Computed values

Q: What does rev-vdW-DF2 give for the transition state for diffusion of N into the Mo/Si-terminated tetragonal MoSi2(110) surface (3 N adatoms per cell (5.6 per nm²), the least tightly bound one between its lowest-energy adsorbed and absorbed (up to 2.15 Å deep) states, the rest staying on the surface) (remark: the saddle leads to a state with another adatom moved)?
A: The maximal host-lattice displacement u_max produced jointly by all N atoms in the cell is 1.34 angstrom and the substrate distortion energy E_dist per cell from all nitrogen atoms combined is 2.38 eV.

Q: What does rev-vdW-DF2 give for atomic F on the Si-terminated C49-TiSi2(021) surface (axes a < c < b, the most weakly bound atom of an adsorbed layer of 9.8 F atoms/nm² (8 per cell), with the others left on the surface, most stable site) (remark: the real surface would probably be partly covered by its own adatoms)?
A: The maximal host-lattice displacement u_max produced jointly by all F atoms in the cell is 1.18 angstrom and the substrate distortion energy E_dist per cell from all fluorine atoms combined is 3.53 eV.